| compound | system | functional | remark | ΔE_elec of reaction [eV] | ΔG_rxn (200 °C, each gas at 1 bar) [eV] | ΔG_rxn (300 °C, each gas at 1 bar) [eV] | ΔG_rxn (400 °C, each gas at 1 bar) [eV] |
|---|---|---|---|---|---|---|---|
| the reaction MoO2Cl2(g) + 8 SiHCl3(g) → MoSi2(s) + 3 SiCl4(g) + 2 SiCl3OH(g) + SiCl2(g) + 6 HCl(g) | - | RPBE//rev-vdW-DF2 | this method missed its lab check, putting depositions too far uphill | 2.48 | 0.92 | 0.58 | 0.24 |
| reaction MoHCp(CO)3(g) + 1/2 (CH3)2NNH2(g) → Mo(s) + CpH(g) + 1/4 CH2CHCCH(g) + 1/2 CH3NCH2(g) + 3/2 CO2(g) + 1/2 HCN(g) | - | rev-vdW-DF2 | this method missed its lab check, putting depositions too far uphill | 0.78 | -0.78 | -1.09 | -1.40 |
| reaction IrCl(CO)3(g) + 1/4 N2H4(g) → Ir(s) + 3 CO(g) + 1/4 N2(g) + HCl(g) | - | r²SCAN+rVV10//rev-vdW-DF2 | this method missed its lab check, putting depositions too far uphill | 2.01 | -0.19 | -0.59 | -0.99 |
| the reaction Ni(iPr-dad)2(g) + SiH3CH3(g) → NiSi(s) + 11/3 CH3CCH(g) + 2 CH3CN(g) + 2 HCN(g) + 23/3 H2(g) | iPr-dad: 1,4-diisopropyl-1,4-diazabutadiene | optB88-vdW//rev-vdW-DF2 | this method missed its lab check, putting depositions too far uphill | 13.60 | 2.01 | 0.01 | -2.00 |
| reaction 1/2 [RhCl3]2(g) + 3/2 H2(g) → Rh(s) + 3 HCl(g) | - | rev-vdW-DF2 | this method missed its lab check, putting depositions too far uphill | -1.70 | -2.31 | -2.44 | -2.56 |
| the reaction Co(Me-amd)2(g) + Al(C2H5)3(g) → CoAl(s) + 2 CH3CN(g) + 4 C2H4(g) + 2 HCN(g) + 9/2 H2(g) | Me-amd: N,N'-dimethylacetamidinate | rev-vdW-DF2 | this method missed its lab check, putting depositions too far uphill | 6.39 | -1.72 | -3.11 | -4.51 |
| the reaction 2 RuCl4(g) + 17 SiH2Cl2(g) → Ru2Si3(s) + 14 SiHCl3(g) + 10 H2(g) | - | optB88-vdW//rev-vdW-DF2 | this method missed its lab check, putting depositions too far uphill | -13.36 | -15.12 | -15.41 | -15.73 |
| reaction RuCl2(CO)3(g) + 1/2 N2H4(g) → Ru(s) + 3 CO(g) + 1/2 N2(g) + 2 HCl(g) | - | rev-vdW-DF2 | this method missed its lab check, putting depositions too far uphill | 2.12 | -0.87 | -1.41 | -1.94 |
| reaction Pt(CH3)2(CO)2(g) + 2 SiH3Cl(g) → PtSi(s) + SiCl2(g) + 2 CO(g) + 3 H2(g) + 2 CH3(g) | - | RPBE//rev-vdW-DF2 | this method missed its lab check, putting depositions too far uphill | 4.04 | 0.50 | -0.14 | -0.78 |
| reaction Ni(EtCp)2(g) + 6 SiH2Cl2(g) → NiSi2(s) + 2 cyclo[C(CCH2)CHCHCHCH](g) + 4 SiHCl3(g) + 7 H2(g) | - | r²SCAN+rVV10//rev-vdW-DF2 | this method missed its lab check, putting depositions too far uphill | 4.60 | 0.35 | -0.35 | -1.06 |
| reaction NbBr5(gas) + 13/2 SiH3Cl(gas) ⟶ NbSi2(solid) + 5/4 SiBr4(gas) + 13/4 SiH2Cl2(gas) + 13/2 H2(gas) | - | RPBE//rev-vdW-DF2 | this method missed its lab check, putting depositions too far uphill | -1.65 | -3.31 | -3.61 | -3.92 |
| reaction 2 RhAl(s) + [RhCl3]2(g) → 4 Rh(s) + [AlCl3]2(g) | - | RPBE//rev-vdW-DF2 | this method missed its lab check, putting depositions too far uphill | -5.63 | -5.46 | -5.42 | -5.39 |
| the reaction Ti(CH3CH(CH3)O)4(g) + 3/2 [AlI3]2(g) + 5/2 H2(g) → Al3Ti(s) + 4 CH3C(CH3)O(g) + 9 HI(g) | - | optB88-vdW//rev-vdW-DF2 | this method missed its lab check, putting depositions too far uphill | 16.25 | 9.37 | 8.15 | 6.94 |
| reaction Ni(Me-amd)2(g) + H2(g) → Ni(s) + 2 HMe-amd(g) | HMe-amd: N,N'-dimethylacetamidine, Me-amd: N,N'-dimethylacetamidinate | rev-vdW-DF2 | this method missed its lab check, putting depositions too far uphill | -1.35 | -1.27 | -1.30 | -1.32 |
| reaction 1/2 [Cu(Me-amd)]2(g) → Cu(s) + CH3CHNCH3(g) + HCN(g) + 1/2 H2(g) | Me-amd: N,N'-dimethylacetamidinate | r²SCAN+rVV10//rev-vdW-DF2 | this method missed its lab check, putting depositions too far uphill | 1.47 | -0.28 | -0.60 | -0.91 |
| the reaction 21/10 [AlCl3]2(g) + TiI4(g) + 7/2 H2(g) → TiAl(s) + 14/5 AlCl2I(g) + 2/5 AlI3(g) + 7 HCl(g) | - | rev-vdW-DF2 | this method missed its lab check, putting depositions too far uphill | 9.72 | 6.84 | 6.26 | 5.69 |
| the reaction 3 [AlCl3]2(g) + 1/2 [ScBr3]2(g) + 6 H2(g) → Al3Sc(s) + 3 AlBrCl2(g) + 12 HCl(g) | - | r²SCAN+rVV10//rev-vdW-DF2 | this method missed its lab check, putting depositions too far uphill | 17.37 | 13.20 | 12.36 | 11.54 |
| W(CH3)6(g) + Si2H6(g) → WSi2(s) + 3 H2(g) + 6 CH3(g) | - | optB88-vdW//rev-vdW-DF2 | this method missed its lab check, putting depositions too far uphill | 6.41 | 1.14 | 0.19 | -0.76 |
| the reaction 0.7234 W(s) + O2(g) → 0.04255 W17O47(s) | - | rev-vdW-DF2 | not checked against measurements | -6.19 | -5.28 | -5.10 | -4.92 |
| reaction TaCl5(g) + 11 SiH2Cl2(g) → TaSi2(s) + 9 SiHCl3(g) + 13/2 H2(g) | - | r²SCAN+rVV10//rev-vdW-DF2 | this method missed its lab check, putting depositions too far uphill | -2.18 | -3.62 | -3.87 | -4.13 |
| reaction 7/3 AlH3(N(CH3)3)(g) + 1/3 [CuI]3(g) → CuAl2(s) + 1/3 AlI3(g) + 7/3 N(CH3)3(g) + 7/2 H2(g) | - | rev-vdW-DF2 | this method missed its lab check, putting depositions too far uphill | -1.25 | -3.31 | -3.71 | -4.12 |
| reaction Co(tmeda)Cl2(g) + 8 SiH2Cl2(g) → CoSi2(s) + tmeda(g) + 6 SiHCl3(g) + 5 H2(g) | tmeda: tetramethylethylenediamine | optB88-vdW//rev-vdW-DF2 | this method missed its lab check, putting depositions too far uphill | -2.40 | -3.81 | -4.04 | -4.29 |
| reaction 3 Rh(acac)(CO)2(g) + 4/3 Si3H8(g) → Rh3Si4(s) + 3 CH3CCH(g) + 3 CH2CO(g) + 6 CO(g) + 23/6 H2(g) + 3 H2O(g) | acac: acetylacetonate | r²SCAN+rVV10//rev-vdW-DF2 | this method missed its lab check, putting depositions too far uphill | 8.15 | -2.56 | -4.59 | -6.60 |
| reaction 13/4 IrSi(s) + [IrCl3]2(g) → 7/4 Ir3Si(s) + 3/2 SiCl4(g) | - | rev-vdW-DF2 | this method missed its lab check, putting depositions too far uphill | -6.46 | -6.62 | -6.64 | -6.67 |